DFT (PBE) run on KNi2As2 (I4/mmm) finished: magnetization M = 0.00 Bohr magnetons per atom
DFT (r2SCAN) run on Na3ZnGaO4 (Pc) finished: magnetization M = 0.00 Bohr magnetons per atom
DFT (r2SCAN) run on FeAlB (Cmcm) finished: magnetization M = 0.49 Bohr magnetons per atom
DFT (r2SCAN) run on MgSO4 (Cmcm) finished: magnetization M = 0.00 Bohr magnetons per atom
r²SCAN+rVV10 run on K2PtF6 (Pnma) finished: magnetization M = 0.00 Bohr magnetons per atom
DFT (r2SCAN) run on β-Pb3(PO4)2 (R-3m) finished: magnetization M = 0.00 Bohr magnetons per atom
DFT (r2SCAN) run on FeNiSi (Pnma) finished: magnetization M = 0.00 Bohr magnetons per atom
DFT (r2SCAN) run on ScOF (Fddd) finished: magnetization M = 0.00 Bohr magnetons per atom
DFT (r2SCAN) run on Ti3Ge (P-62m) finished: magnetization M = 0.00 Bohr magnetons per atom
DFT (r2SCAN) run on LiCaFe4P4 (Cmmm) finished: magnetization M = 0.00 Bohr magnetons per atom
DFT (r2SCAN) run on SrAlH4Cl (P3m1) finished: magnetization M = 0.00 Bohr magnetons per atom
DFT (r2SCAN) run on Rb3MgH5 (Immm) finished: magnetization M = 0.00 Bohr magnetons per atom